Compound  Symmetry  Functional  Bulk modulus in the Reuss approximation at T = 300 K from the r2SCAN meta-GGA [GPa]  experiment
EuCuIn4  Cmcm  r²SCAN, Reuss's bound at 300 K  50.3  -
Os15PdSi16  R3  r²SCAN, Reuss's bound at 300 K  199.6  -
EuPd3Se4  Pm-3n  r²SCAN, Reuss's bound at 300 K  85.4  -
Na6ZnO4  P6_3mc  r²SCAN, Reuss's bound at 300 K  56.0  -
BeHfO3  R-3c  r²SCAN, Reuss's bound at 300 K  211.6  -
spinel MgRh2O4  Fd-3m  r²SCAN, Reuss's bound at 300 K  182.1  -
YCoC  P4_2/mmc  r²SCAN, Reuss's bound at 300 K  128.9  -
zinc aluminum sulfide  I-4  r²SCAN, Reuss's bound at 300 K  50.3  -
Be2GeO4  Pnma  r²SCAN, Reuss's bound at 300 K  117.1  -
CaWN2  P63/mmc  r²SCAN, Reuss's bound at 300 K  242.3  -
LaTaO4  Cmc21  r²SCAN, Reuss's bound at 300 K  121.9  -
CoTaO4  P-421m  r²SCAN, Reuss's bound at 300 K  240.6  -
MnGeO4  Cmmm  r²SCAN, Reuss's bound at 300 K  239.5  -
Ca2In2O5  Pnma  r²SCAN, Reuss's bound at 300 K  101.2  -
CoGa4Al  I4/mcm  r²SCAN, Reuss's bound at 300 K  93.5  -
NaSrBi  P-62m  r²SCAN, Reuss's bound at 300 K  26.3  -
CrTiN2  R-3m  r²SCAN, Reuss's bound at 300 K  266.6  -
Li4ZnP2  Cc  r²SCAN+rVV10, Reuss's bound at 300 K  47.8  -
zinc-blende cadmium monoxide  -  r²SCAN, Reuss's bound at 300 K  106.4  CdO (monteponite, Fm-3m): bulk modulus = 148 GPa (298 K, isothermal, K' fixed at 4)
MgCu6Zn5  P-3m1  r²SCAN, Reuss's bound at 300 K  109.7  -
PbCeN  P4/nmm  r²SCAN, Reuss's bound at 300 K  50.8  -
spinel zinc cobaltite  -  r²SCAN, Reuss's bound at 300 K  221.8  -
monoclinic gallium sesquioxide  -  r²SCAN, Reuss's bound at 300 K  176.3  bulk modulus = 185 GPa (β, single crystal)
Hf2Ni  I4/mcm  r²SCAN, Reuss's bound at 300 K  131.3  -